According to rev-vdW-DF2, an ordered monolayer of the phosphonic acid C2H7O3P (R-PO(OH)2 → RPO3H* + H*, R = ethyl, H* on a surface anion) on bare Cu2O(111) (remark: this kind of calculation missed its lab check; a non-stoichiometric surface may be more stable; at one density or more, not every molecule is bonded to the surface; at one density or more, protons moved, so the layer isn't quite the equation's product; at one density or more, includes a rearrangement of the surface) has a molecular surface concentration (3.23 or 4.84, whichever has the lower energy per molecule) of 3.23 molecules/nm².
At the rev-vdW-DF2 level, an ordered monolayer of the alkyne C12H5F17 (R-C≡CH → RCC* + ½ H2, R = 1H,1H,2H,2H-perfluorodecyl) on bare Cu(111) surface (remark: this kind of calculation missed its lab check) shows a most stable coverage by energy per molecule (among 2.6, 3.04 and 3.64) of 3.04 molecules/nm².
At the optB88-vdW on rev-vdW-DF2 geometries level, an ordered monolayer of the carboxylic acid C12H22O2 (R-COOH → RCOO* + H*, R = undec-10-enyl, H* on a surface anion) on bare (-111)-oriented monoclinic HfO2 surface (remark: this kind of calculation missed its lab check) shows a molecular surface concentration (2.29 or 4.58, whichever has the lower energy per molecule) of 2.29 molecules/nm².
At the BEEF-vdW on rev-vdW-DF2 geometries level, an ordered monolayer of the phosphonic acid C6H7O3P (R-PO(OH)2 → RPO3H* + ½ H2, R = phenyl) on bare W(110) surface (remark: this kind of calculation missed its lab check) shows a most stable coverage by energy per molecule (among 3.54, 4.04 and 4.72) of 3.54 molecules/nm².
At the optB88-vdW on rev-vdW-DF2 geometries level, an ordered monolayer of the silanetriol C4H12O3Si (O-H* + R-Si(OH)3 → O-Si(OH)2R* + H2O, R = butyl) on hydroxyl-covered (0001) plane of α-phase Al2O3 with 15.3 × 10¹⁴ bridging OH groups per cm² (remark: this kind of calculation missed its lab check; the silanes aren't cross-linked) shows a molecular surface concentration (3.41 or 5.11, whichever has the lower energy per molecule) of 3.41 molecules/nm².
According to rev-vdW-DF2, an ordered monolayer of the thiol C11H24S (R-SH → RS* + ½ H2, R = undecyl) on bare Ru(0001) surface (remark: this kind of calculation missed its lab check) has a most stable coverage by energy per molecule (among 3.97, 4.54 and 5.29) of 3.97 molecules/nm².